First-principles data

## TiAlN2 (space group I41/amd), interstitial S, another low site, S takes a site of N and pushes that atom out, S next to 3 Al and 3 Ti and 3 N, host N displaced off the lattice sites, 0.07 Å from the nearest ideal N site
DFT-r2SCAN results
smallest ħω of the three localized S modes in a rigid host lattice: 46 meV
ħω_2 of S in the frozen host (ω1 ≤ ω2 ≤ ω3): 53 meV
highest S vibrational frequency ħω in the rigid-lattice approximation: 62 meV